Computed values

Calculations on titanium diffusion in the Cu lattice with r²SCAN (remark: this method missed its lab check) yield an energy of the substitutional Ti above the most stable state of Ti there of 0.00 eV and an energy of the pair of substitutional Ti and a vacancy on Cu sites above the most stable state of Ti there of 1.13 eV. Calculations on Ti diffusion along the coincidence interface of Ru(0001) with Si-terminated 3C-SiC(111) (matched at 4:3 surface cells, rotated by 30°, SiC strained by 1.4% and 1.4%) with r²SCAN (remark: this method missed its lab check; an idealized interface) yield an energy of the substitutional Ti above the most stable state of Ti there of 0.00 eV, an energy of the pair of substitutional Ti and a vacancy on Ru sites above the most stable state of Ti there of 2.05 eV and an energy of the Ti interstitial or interstitialcy above the most stable state of Ti there of 3.47 eV. With RPBE, we obtain for Ti diffusing along the (11$\bar{2}$3)[1$\bar{1}$00] STGB of hcp Ru (remark: the same calculation in r2SCAN missed its lab check) an energy of the substitutional Ti above the most stable state of Ti there of 0.00 eV, an energy of the pair of substitutional Ti and a vacancy on Ru sites above the most stable state of Ti there of 1.43 eV and an energy of the Ti interstitial or interstitialcy above the most stable state of Ti there of 1.63 eV.